DFT results

MoWIr6Ge8 (R3) was studied in MACE-MPA-0 (machine-learned potential), where its lowest q = 0 optical phonon frequency ν_opt (minus sign if imaginary) equals 32.78 cm⁻¹.

Within PBEsol, Cd4Se3Te (Cm) is found to have a m_e* of 0.05 mₑ.

BiTl4Hg4Cs4Sb3 (R3m) was studied in SOGGA (remark: doubtful: it includes the strain energy of another functional's geometry), where its ΔE_f equals -0.14 eV/atom.

Within r2SCAN, GaAl4PAs4 (Imm2) is found to have an average volume per atom of 22.3 Å³ per atom.

Within PBEsol+D3(BJ), Al4GaN2As3 (I-4m2) is found to have a computed E_gap of 1.03 eV.

TiPt2Al (P4/mmm) was studied in HSE06, where its average volume per atom equals 14.6 Å³ per atom.

Cd2Pd4Mg3 (P-3m1) (on the lattice of Mg3Pd4In2) was studied in MACE-MPA-0 (machine-learned potential), where its G_Hill equals 21.70 GPa, its VRH-averaged elastic modulus E equals 59.64 GPa, its C11 equals 146.5 GPa, its C12 equals 60.66 GPa, its C13 equals 44.76 GPa and its C33 equals 124.5 GPa.

Ir2Bi5O12 (C2/m) (+2.25% shear strain between [001] and [010]) was studied in LDA, where its mean density of states in a window of roughly ±0.4 eV centred on E_F equals 0.324 states/eV per atom.

Ni2FeTa (I4/mmm) was studied in r2SCAN, where its ΔE_f equals -0.17 eV/atom.

PtYCd2 (Cmcm) was studied in PBEsol, where its lowest q = 0 optical phonon frequency ν_opt (minus sign if imaginary) equals 61.76 cm⁻¹.

Sc2O3 (C2/m) (+3.6% shear strain between [001] and [010]) was studied in PET-OMAD-S (machine-learned potential), where its energy relative to the unstrained structure equals 3.279 meV/atom and its τ equals 2.470 GPa.

Within HSE06, CdAl2Te4 (P-42m) is found to have a computed E_gap of 2.23 eV.

Within PET-OMat-S (machine-learned potential), AsGa3N4 (Pmm2) is found to have a ΔE_f of -0.05 eV/atom.

PbNi2Co (P4/mmm) was studied in optB88-vdW+SOC, where its magnetic moment equals 0.28 μ_B/atom.

Within r²SCAN+rVV10, VHf2S5Te (P3m1) (on the lattice of Hf2TaS5Te) is found to have a magnetic moment of 0.13 μ_B/atom.

Within GW (G0W0@PBE), galena (PbS) (Fm-3m) (+1% biaxial strain in the (110) plane, other dimensions held) is found to have a computed E_gap of 0.78 eV. As measured, unstrained PbS (NaCl type, Fm-3m) has a band gap of 0.42 eV.

PdSrS2O (Cmcm) was studied in HISS+SOC (remark: doubtful: it relaxed to a cell whose proportions differ from the given one's by over 8%), where its computed E_gap equals 0.93 eV.

NbW2Pt2Al4 (C222) (at 2 GPa) was studied in r2SCAN (remark: doubtful: the average over energy may be far from the value at the Fermi level itself, and can even change the other way), where its mean density of states in a window of roughly ±0.2 eV centred on E_F equals 0.634 states/eV per atom.

Within PET-OMat-S (machine-learned potential), TiCrV2 (P4/mmm) is found to have a C44 of 8.88 GPa, a Hill-averaged Poisson ratio of 0.443, a longitudinal wave velocity of the polycrystalline aggregate of 5.431 km s⁻¹, a transverse acoustic velocity v_T in polycrystalline form of 1.743 km s⁻¹ and a Debye temperature from elastic constants of 247.1 K.

Within PBEsol, Mg2SbAs3 (Cmc21) is found to have an average volume per atom of 27.5 Å³ per atom.

KB2BiO6 (R-3) was studied in optB88-vdW, where its average volume per atom equals 13.8 Å³ per atom.

Within SCAN+rVV10, NaCs3Te4 (Immm) (+1.6% uniaxial strain along [001], other dimensions held) is found to have a computed E_gap of 0.53 eV.

beta-PbO (Pbcm) (at 1 GPa) was studied in HSE06+D3, where its m_e* equals 0.33 mₑ.

Within Stillinger-Weber (force field), ZnHg3Se3Te (Pmm2) is found to have a lowest q = 0 optical phonon frequency ν_opt (minus sign if imaginary) of 42.95 cm⁻¹.